Calculated properties

| Crystal | Symmetry | System | Theory | Atomic volume [Å³/atom] |
|---|---|---|---|---|
| Cd4S3Te | Cm | at 4 GPa | DFT (PBE) | 26 |